First-principles data

formula	case	theory	remark	relative energy of the parent bulk polymorph, referenced to bulk monoclinic P21/c [meV per cation]
freestanding (101)-oriented tetragonal Hf₀.₅Zr₀.₅O₂ (P42/nmc) thin film with a thickness of 3 cation layers	top and bottom each with 4 replacement(s) of one O by 2 F per 45 Å² cell, alternating atomic layers of Hf and Zr, (hkl) in the 3.6 × 3.6 × 5.2 Å setting	r2SCAN+rVV10	not checked against measurements	94.9